First-principles data

Task: estimate the r²SCAN result for Y₂Mg₃Pd₂ (C2/m).
Answer: interband ε2 (3 eV) 5.9 and interband ε2 (5 eV) 6.3

Q: What does r²SCAN give for ZnMnSnS₄ (Imma)?
A: The bulk modulus is 74 GPa.

Q: What does r2SCAN+rVV10 give for CBr3F (Pnma)?
A: The nearest neighbours (C–F) is 1.34 Å and the nearest neighbours (C–Br) is 1.94 Å.

Task: estimate the r2SCAN+U+rVV10 result for CsCrCl₃ (C2/c).
Answer: mean electron effective mass 9.60 m_e

Task: estimate the r²SCAN result for LaScGe₃ (P6₃/mmc).
Answer: electrons per atom (filled shells, Ge 4s) 1.4, band centre from the Fermi level (filled shells, Ge 4s) -8.35 eV, electrons per atom (filled shells, Ge 4p) 2.8 and band centre from the Fermi level (filled shells, Ge 4p) -2.52 eV

Task: estimate the r²SCAN result for CaLa2Al (P4/mmm).
Answer: reflectance (450 nm) 52 %, reflectance (550 nm) 56 %, reflectance (633 nm) 61 % and reflectance (650 nm) 61 %

Task: estimate the r²SCAN result for AcRhTeO6 (P312).
Answer: volume 14.4 Å³/atom

Task: estimate the r2SCAN+rVV10 result for RbKPdAs (Ama2).
Answer: states at the Fermi level 0.31 per eV per atom

Task: estimate the r2SCAN + spin-orbit coupling result for KNaTeF₆ (P312).
Answer: valence spin splitting 0.00 meV and conduction spin splitting 0.00 meV

Q: What does r2SCAN+U give for MnPaF6 (R-3)?
A: The mean electron effective mass is 8.70 m_e.

Task: estimate the r²SCAN result for Zr₅Ni (P4/mmm) (remark: metallic, and in good metals electrons carry most of the heat).
Answer: bulk over shear modulus 2.62, longitudinal sound speed 4.78 km/s, transverse sound speed 2.40 km/s, mean sound speed 2.69 km/s, Debye temperature 291 K and minimum lattice thermal conductivity 0.70 W/(m K)

Task: estimate the HSE result for Co₂MnO₆ (P1̄).
Answer: sizes of the largest moments within atomic spheres (Mn) 2.64 μB and sizes of the largest moments within atomic spheres (Co) 1.03 μB

Task: estimate the r2SCAN+rVV10 result for CsLaMgSe₃ (Cmcm).
Answer: electrons per atom (filled shells, Cs 5p) 6.0, band centre from the valence band top (filled shells, Cs 5p) -7.56 eV, electrons per atom (filled shells, La 5d) 1.8, electrons per atom (filled shells, La 4f) 0.2, band centre from the valence band top (filled shells, La 4f) -0.64 eV and electrons per atom (filled shells, Se 4p) 5.0

Task: estimate the r²SCAN result for Li₃Cd₂IrO₆ (C2/m).
Answer: field gradient Vzz (Cd) 5.46 ×10²¹ V/m² and field gradient's asymmetry (Cd) 0.21

Q: What does r²SCAN give for CaPdZnGe₂ (I4̄m2)?
A: The electrons per atom (filled shells, Pd 4d) is 9.4, the band centre from the Fermi level (filled shells, Pd 4d) is -3.34 eV, the electrons per atom (filled shells, Zn 3d) is 10, the band centre from the Fermi level (filled shells, Zn 3d) is -7.60 eV, the electrons per atom (filled shells, Ge 4s) is 1.5 and the band centre from the Fermi level (filled shells, Ge 4s) is -8.94 eV.

Q: What does r²SCAN give for Mn₂FeRh (I4̄m2)?
A: The field gradient Vzz (Fe) is -4.18 ×10²¹ V/m², the field gradient's asymmetry (Fe) is 0.00, the field gradient Vzz (Rh) is 3.35 ×10²¹ V/m² and the field gradient's asymmetry (Rh) is 0.00.

Q: What does r²SCAN give for LiLuCuAl (F4̄3m)?
A: The theoretical band gap is 0.00 eV.

Q: What does r²SCAN give for LaAg4Sn2 (P42/mnm)?
A: The nearest neighbours (Ag–Sn) is 2.80 Å and the nearest neighbours (La–Sn) is 3.36 Å.

Q: What does r²SCAN give for Ba₂Zn(BO₃)₂ (R3̄m)?
A: The formation energy is -2.72 eV/atom.

Task: estimate the r2SCAN+U result for GeMoO₂ (P2/c).
Answer: net magnetic moment 0.00 μB/atom

Q: What does r²SCAN give for Ni₂SiP (Pbca)?
A: The plasma frequency is 3.29 eV, the rms Fermi velocity is 3.73 ×10⁵ m/s, the resistivity times mean free path is 18.9 ×10⁻¹⁶ Ω m², the lowest plasma frequency is 2.72 eV, the highest plasma frequency is 3.75 eV and the resistivity times mean free path along best axis is 14.7 ×10⁻¹⁶ Ω m².

Task: estimate the r²SCAN result for Ca₅Al₂P₆ (Pbam).
Answer: electron mass (along c) 0.29 m_e, electron mass (along b) 0.46 m_e and electron mass (along a) 1.4 m_e

Task: estimate the r2SCAN+U+rVV10 result for FePa6Cl15 (I4/mmm).
Answer: formation energy -1.78 eV/atom

Q: What does r²SCAN give for SmFe4P12 (Im-3)?
A: The volume is 13.8 Å³/atom.